First-principles data

With r2SCAN on r2SCAN+rVV10 geometries, we obtain for a C atom (in C3H7O; bonded to H, O and 2 C) of reacted AlMe2(OiPr) (split into Al (on N), 2 × CH3 (on Si) and C3H7O (on Si)) on bare β-Si3N4(0001) (coverage 0.67 per nm²) (remark: the surface is metastable, as it has a lower form; other products may be lower) a Bader charge on C in the ground state of 0.59 e, a Bader charge of C with the core hole (hole charge included) of -0.52 e and a change in adsorbate Bader electron population from the ground state to the core-hole state (overestimates electron transfer) of 0.15. With r2SCAN on r2SCAN+rVV10 geometries, we obtain for a C atom (in C2H6Al; bonded to 3 H and Al) of the adsorbed product of the step AlMe3 → AlMe2* + Me* on bare Cu(100) (coverage 0.99 per nm²) (remark: the product may have lower forms) a Bader charge on C in the ground state of -0.70 e, a Bader charge of C with the core hole (hole charge included) of -1.32 e and a change in adsorbate Bader electron population from the ground state to the core-hole state (overestimates electron transfer) of 0.63. With r2SCAN on r2SCAN+rVV10 geometries, we obtain for a C atom (in a molecule with no bond to the surface; bonded to 3 H and C; one of 4 alike) of intact adsorbed Hf(NEtMe)4 on hydroxylated α-Al2O3(0001), with 15.3 bridging OH per nm² (coverage 0.73 per nm²) a Bader charge on C in the ground state of 0.03 e, a Bader charge of C with the core hole (hole charge included) of -1.09 e, a change in adsorbate Bader electron population from the ground state to the core-hole state (overestimates electron transfer) of 0.06 and a spread of initial-state C 1s binding-energy shifts over like sites (maximum minus minimum) of 0.07 eV. Calculations on a C atom (in C4F2; bonded to F and 2 C, and to Ta of the surface) of reacted hexafluorobutadiene (split into 4 × F (on Ta) and C4F2 (on Ta)) on clean Ta(110) surface (areal coverage of 0.81 per square nanometer) with r2SCAN on r2SCAN+rVV10 geometries (remark: other products may be lower) yield a Bader charge on C in the ground state of 0.38 e, a Bader charge of C with the core hole (hole charge included) of -0.64 e and a change in adsorbate Bader electron population from the ground state to the core-hole state (overestimates electron transfer) of 0.97. With r2SCAN on r2SCAN+rVV10 geometries, we obtain for a C atom (in C12H10Co2O6; bonded to O, C and 2 Co) of reacted dicobalt hexacarbonyl tert-butylacetylene (rearranged) on HfO₂(1̄11) (monoclinic, clean surface) (areal coverage of 0.76 per square nanometer) (remark: other products may be lower; less sure, as electrons probably drifted into a level that the hole pulls down) a Bader charge of C with the core hole (hole charge included) of -0.23 e and a change in adsorbate Bader electron population from the ground state to the core-hole state (overestimates electron transfer) of 0.20. With r2SCAN on r2SCAN+rVV10 geometries, we obtain for a C atom (in C4H10Ga; bonded to 2 H, C and Ga; one of 2 alike) of reacted GaEt3 (split into C4H10Ga (on Al) and C2H5 (on Al)) on clean Al(111) surface (areal coverage of 0.91 per square nanometer) (remark: other products may be lower) a Bader charge on C in the ground state of -0.31 e, a Bader charge of C with the core hole (hole charge included) of -1.14 e and a change in adsorbate Bader electron population from the ground state to the core-hole state (overestimates electron transfer) of 0.71. Calculations on a C atom (in C2H6FSi; bonded to 3 H and Si, and to Mo of the surface) of reacted SiMe3F (split into C2H6FSi (on Mo) and CH3 (on Mo)) on clean Mo(110) surface (areal coverage of 0.89 per square nanometer) with r2SCAN on r2SCAN+rVV10 geometries (remark: other products may be lower) yield a Bader charge on C in the ground state of -0.78 e, a Bader charge of C with the core hole (hole charge included) of -1.41 e and a change in adsorbate Bader electron population from the ground state to the core-hole state (overestimates electron transfer) of 0.60. With r2SCAN on r2SCAN+rVV10 geometries, we obtain for a C atom (bonded to H and 2 N; C-N 1.33 to 1.35 Å) of intact adsorbed 1,2,4-triazole on clean Co(0001) surface (areal coverage of 1.19 per square nanometer) a Bader charge on C in the ground state of 1.06 e, a Bader charge of C with the core hole (hole charge included) of -0.27 e, a local spin moment ms(C) in the ground state of -0.01 Bohr magnetons, a m_spin at the C site (core hole present) of -0.11 Bohr magnetons and a change in adsorbate Bader electron population from the ground state to the core-hole state (overestimates electron transfer) of 0.71. With r2SCAN on r2SCAN+rVV10 geometries, we obtain for a C atom (in C6H18Cl2GeSbSi2; bonded to 3 H and Si; one of 6 alike) of the adsorbed product of the step O-GeCl3* + Sb(SiMe3)3 → O-GeCl2(Sb(SiMe3)2)* + SiMe3Cl (earlier: GeCl4 binds at O-H and loses Cl as HCl) on α-cristobalite SiO2(101) with 4.9 single silanols per nm² (coverage 0.61 per nm²) (remark: the product may have lower forms) a Bader charge on C in the ground state of -0.72 e and a spread of initial-state C 1s binding-energy shifts over like sites (maximum minus minimum) of 0.22 eV. Calculations on a C atom (bonded to 3 H and N; one of 6 alike) of intact adsorbed Al(NMe2)3 on clean Rh(111) surface (areal coverage of 1.01 per square nanometer) with r2SCAN on r2SCAN+rVV10 geometries yield a Bader charge on C in the ground state of 0.29 e, a Bader charge of C with the core hole (hole charge included) of -0.80 e and a change in adsorbate Bader electron population from the ground state to the core-hole state (overestimates electron transfer) of 0.54. Calculations on the O–C complex (Oᵢ–Cᵢ) in 4H-silicon carbide (4H polytype, -2 charge state, C site with 4 Si neighbors at 1.88–1.90 Å) with r2SCAN yield a net Bader charge of one carbon atom located 0.7 Å from the centre of the defect of -0.89 e, a net Bader charge of one carbon atom located 1.7 Å from the centre of the defect of -1.96 e, a net Bader charge of one silicon atom located 2.0 Å from the centre of the defect of 2.79 e, a q_Bader(Si) averaged over 2 atoms 2.1 Å from the defect center of 2.75 e, a net Bader charge of one carbon atom located 2.3 Å from the centre of the defect of -2.68 e and a net Bader charge of one silicon atom located 2.3 Å from the centre of the defect of 2.77 e. With r2SCAN on r2SCAN+rVV10 geometries, we obtain for a C atom (in C14H18Ru; bonded to 3 C and Ru) of reacted Ru(EtCp)2 (rearranged) on clean Ru(0001) surface (areal coverage of 0.99 per square nanometer) (remark: other products may be lower) a Bader charge on C in the ground state of -0.09 e. Calculations on a C atom (in C6H16HfN2; bonded to 3 H and N; one of 2 alike) of the adsorbed product of the step O-H* + O-Hf(NEtMe)3* → (O)2Hf(NEtMe)2* + HNEtMe (earlier: Hf(NEtMe)4 binds at O-H and loses NEtMe as HNEtMe) on hydroxylated m-ZrO₂(1̄11) slab with 4.5 bridge-bonded OH per nm² of surface (areal coverage of 0.75 per square nanometer) with r2SCAN on r2SCAN+rVV10 geometries (remark: the product may have lower forms) yield a Bader charge on C in the ground state of 0.33 e, a Bader charge of C with the core hole (hole charge included) of -0.74 e, a change in adsorbate Bader electron population from the ground state to the core-hole state (overestimates electron transfer) of 0.15 and a spread of initial-state C 1s binding-energy shifts over like sites (maximum minus minimum) of 0.25 eV. Calculations on a C atom (bonded to 3 H and C) of intact adsorbed EtCOOH on (001)-oriented anatase TiO₂ after surface hydroxylation (4.7 × 10¹⁴ terminal OH groups/cm²) (areal coverage of 0.78 per square nanometer) with r2SCAN on r2SCAN+rVV10 geometries (remark: the real surface's full reconstruction is left out) yield a Bader charge on C in the ground state of 0.03 e, a Bader charge of C with the core hole (hole charge included) of -1.08 e and a change in adsorbate Bader electron population from the ground state to the core-hole state (overestimates electron transfer) of 0.10. Calculations on a C atom (in C3H7O; bonded to H, O and 2 C) of reacted iPrOH (split into C3H7O (on Zn) and H (on O)) on (0001) face of wurtzite-structure ZnO after hydroxylation, carrying 5.6 OH bridges per nm² (areal coverage of 0.92 per square nanometer) with r2SCAN on r2SCAN+rVV10 geometries (remark: the slab has an unscreened polarization field; other products may be lower) yield a Bader charge on C in the ground state of 0.61 e, a Bader charge of C with the core hole (hole charge included) of -0.52 e and a change in adsorbate Bader electron population from the ground state to the core-hole state (overestimates electron transfer) of 0.17. Calculations on a C atom (bonded to H and 2 O) of intact adsorbed HCOOH on bare Si0.5Ge0.5(100), with buckled dimers (p(2×2)) (coverage 0.82 per nm²) with r2SCAN on r2SCAN+rVV10 geometries (remark: one random arrangement of the alloy; less sure, as electrons probably drifted into a level that the hole pulls down) yield a Bader charge of C with the core hole (hole charge included) of 0.40 e and a change in adsorbate Bader electron population from the ground state to the core-hole state (overestimates electron transfer) of 0.87. With r2SCAN on r2SCAN+rVV10 geometries, we obtain for a C atom (in C2H3O2; bonded to 2 O and C) of the adsorbed product of the step OH* + AcOH → OAc* + H2O on hydroxylated (010) surface of β-Ga₂O₃ with OH densities of 5.8 nm⁻² (terminal) and 5.8 nm⁻² (bridging) (areal coverage of 0.73 per square nanometer) (remark: the product may have lower forms) a Bader charge on C in the ground state of 1.59 e. Calculations on a C atom (bonded to 3 H and Pt; C-Pt 2.05 Å; one of 2 alike) of adsorbed Pt(MeCp)Me3 (with a ligand detached from its metal) on bare AlN(10-10) (coverage 1.08 per nm²) with r2SCAN on r2SCAN+rVV10 geometries (remark: partly dissociated, with a bond stretched by over 18%) yield a Bader charge on C in the ground state of -0.16 e, a Bader charge of C with the core hole (hole charge included) of -1.04 e, a change in adsorbate Bader electron population from the ground state to the core-hole state (overestimates electron transfer) of 0.34 and a spread of initial-state C 1s binding-energy shifts over like sites (maximum minus minimum) of 0.06 eV. With r2SCAN on r2SCAN+rVV10 geometries, we obtain for a C atom (in C10H9Ru; bonded to H, 2 C and Ru; one of 9 alike) of the adsorbed product of the step RuCp2 → C10H9Ru* + H* (RuCp2 dissociates at a C-H bond of a ring) on O-covered Pt(111) (0.25 ML, fcc sites, 2×2) (areal coverage of 0.94 per square nanometer) (remark: the program warned about the relaxation's electronic state; the product may have lower forms) a Bader charge on C in the ground state of -0.06 e, a Bader charge of C with the core hole (hole charge included) of -1.24 e, a change in adsorbate Bader electron population from the ground state to the core-hole state (overestimates electron transfer) of 0.70 and a spread of initial-state C 1s binding-energy shifts over like sites (maximum minus minimum) of 0.75 eV. Calculations on a C atom (bonded to 2 H, C and Ga; one of 3 alike) of intact adsorbed GaEt3 on NH₂- and H-passivated Si(100)-2×1 (one of each per dimer, NH₂ lining one side of the row and H the other) (areal coverage of 0.85 per square nanometer) with r2SCAN on r2SCAN+rVV10 geometries yield a Bader charge on C in the ground state of -0.31 e, a Bader charge of C with the core hole (hole charge included) of -1.15 e, a change in adsorbate Bader electron population from the ground state to the core-hole state (overestimates electron transfer) of 0.09 and a spread of initial-state C 1s binding-energy shifts over like sites (maximum minus minimum) of 0.23 eV. Calculations on a C atom (in C2H6InO3; bonded to 3 H and In) of the adsorbed product of the step O-InMe2* + O3 → O-InMe(CH2-OOOH)* (earlier: InMe3 binds at O-H and loses Me as CH4) on hydroxylated cubic bixbyite In₂O₃(111) (3.4 bridging OH/nm²) (areal coverage of 0.56 per square nanometer) with r2SCAN on r2SCAN+rVV10 geometries (remark: the product may have lower forms) yield a Bader charge on C in the ground state of -0.39 e, a Bader charge of C with the core hole (hole charge included) of -1.20 e and a change in adsorbate Bader electron population from the ground state to the core-hole state (overestimates electron transfer) of 0.16. With r2SCAN on r2SCAN+rVV10 geometries, we obtain for a C atom (bonded to 3 F and C; C-F 1.32 to 1.37 Å, C-C 1.54 Å) of intact adsorbed hexafluoroacetylacetone (enol) on clean MgO(100) slab (areal coverage of 0.71 per square nanometer) (remark: at best metastable, as a reacted form is lower; a bond of the surface opens; less sure, as electrons probably drifted into a level that the hole pulls down) a Bader charge of C with the core hole (hole charge included) of 0.88 e and a change in adsorbate Bader electron population from the ground state to the core-hole state (overestimates electron transfer) of 0.19. Calculations on a C atom (bonded to 3 H and N; one of 6 alike) of intact adsorbed ZrCp(NMe2)3 on Si-terminated bare CoSi₂(111) surface (outermost trilayer Si-Co-Si) (areal coverage of 0.91 per square nanometer) with r2SCAN on r2SCAN+rVV10 geometries (remark: partly dissociated, with a bond stretched by over 18%) yield a Bader charge on C in the ground state of 0.24 e and a spread of initial-state C 1s binding-energy shifts over like sites (maximum minus minimum) of 0.32 eV. Calculations on C bound to the B vacancy in HfB₂ (hafnium diboride) (P6/mmm) (nearest neighbors of C: 3 B) with r2SCAN yield a partial charge on carbon from Bader analysis of -2.06 e and a carbon atomic volume V from Bader partitioning of 11.5 Å^3. With r2SCAN on r2SCAN+rVV10 geometries, we obtain for a C atom (bonded to 3 H and Si; one of 3 alike) of intact adsorbed SiMe3(OMe) on bare cubic TaN(100), distorted (coverage 0.65 per nm²) (remark: the thin slab distorts; the surface is metastable, as it has a lower form; at best metastable, as a reacted form is lower; a charge-transfer final state, so the main line may lie higher) a Bader charge of C with the core hole (hole charge included) of -1.50 e and a change in adsorbate Bader electron population from the ground state to the core-hole state (overestimates electron transfer) of 0.71. Calculations on a C atom (in C2H5S; bonded to 2 H, C and S) of reacted EtSH (split into C2H5S (on C) and H (on C)) on bare (100) face of diamond, reconstructed 2×1 with symmetric dimers (areal coverage of 0.99 per square nanometer) with r2SCAN on r2SCAN+rVV10 geometries (remark: other products may be lower) yield a Bader charge on C in the ground state of -0.07 e, a Bader charge of C with the core hole (hole charge included) of -1.07 e and a change in adsorbate Bader electron population from the ground state to the core-hole state (overestimates electron transfer) of 0.27. Calculations on a C atom (in C2H5Zn; bonded to 3 H and C) of the adsorbed product of the step Ge-H* + ZnEt2 → Ge-ZnEt* + C2H6 on Ge(100)-(2×1) with the dangling bond of every dimer atom saturated by one H (areal coverage of 0.78 per square nanometer) with r2SCAN on r2SCAN+rVV10 geometries (remark: the product may have lower forms) yield a Bader charge on C in the ground state of 0.04 e, a Bader charge of C with the core hole (hole charge included) of -1.09 e and a change in adsorbate Bader electron population from the ground state to the core-hole state (overestimates electron transfer) of 0.23. With r2SCAN, we obtain for C on N's site next to Si on B's site in BN (F-43m) (charge 0, atom: C with 3 B at 1.55 Å and 1 Si at 1.69 Å, part of the defect) a ground-state Bader charge of C of -2.63 e. Calculations on a C atom (in C8H21N2Si; bonded to 2 H, N and C; C-N 1.46 Å, C-C 1.52 Å; one of 2 alike) of reacted SiH2(NEt2)2 (split into C8H21N2Si (on W) and H (on W)) on clean W(110) surface (areal coverage of 0.67 per square nanometer) with r2SCAN on r2SCAN+rVV10 geometries (remark: other products may be lower; the hole is probably overscreened in this small cell; a charge-transfer final state, so the main line may lie higher) yield a Bader charge of C with the core hole (hole charge included) of -0.73 e and a change in adsorbate Bader electron population from the ground state to the core-hole state (overestimates electron transfer) of 0.51. With r2SCAN, we obtain for C bound to the Si vacancy in TiSi₂ (titanium disilicide) (Cmcm) (most stable of the nonequivalent Si vacancy sites, C with 2 Si and 2 Ti neighbors) a partial charge on carbon from Bader analysis of -2.08 e and a carbon atomic volume V from Bader partitioning of 15.3 Å^3. With r2SCAN on r2SCAN+rVV10 geometries, we obtain for a C atom (bonded to 2 H and 2 C) of intact adsorbed (3-dimethylaminopropyl)dimethylindium on a-InGaZnO₄ functionalized with OH at 6.9 groups/nm² (areal coverage of 0.86 per square nanometer) (remark: one small patch, and a learned potential made the glass; the surface is metastable, as it has a lower form; partly dissociated, with a bond stretched by over 18%; a bond of the surface opens) a Bader charge on C in the ground state of 0.09 e, a Bader charge of C with the core hole (hole charge included) of -1.04 e and a change in adsorbate Bader electron population from the ground state to the core-hole state (overestimates electron transfer) of 0.11.